DFT results

Q: What does PBE give for Ba$_{3}$Ti$_{2}$SnO$_{9}$ in Cmmm, No. 65 (-3% biaxial strain parallel to (001), zero out-of-plane strain)?
A: The avg. in-plane stress (+ = tension) is -13.38 GPa.

Task: estimate the PBEsol result for AgIn$_{4}$AuSn$_{4}$ in C2, No. 5 (+0.8% (010) biaxial strain).
Answer: avg. in-plane stress (+ = tension) 0.554 GPa

Q: What does PBEsol give for GeSi3 in R3m (+2% biaxial strain in the (0001) plane, other dimensions held)?
A: The avg. in-plane stress (+ = tension) is 4.074 GPa.

Task: estimate the PBEsol result for Pd3PtSe4S4 in P-1 (+3% biaxial strain in the (001) plane).
Answer: avg. in-plane stress (+ = tension) 3.595 GPa